First-principles data

CuGe4P3 (Pc, No. 7), gap: HSE06, wavelength: 589, thickness: 500; an independent-particle absorption spectrum (r²SCAN, shifted to HSE06's gap); theoretical optical absorption edge minus bandgap 0.74 eV; polarization-dependent absorption edge shift 0.43 eV; α(589 nm) 23.54 per μm; maximum theoretical power conversion efficiency (PCE) of a solar absorber layer 500 nm thick 12.1 %; optical constant n at 589 nm 4.59; Δn at 589 nm 0.808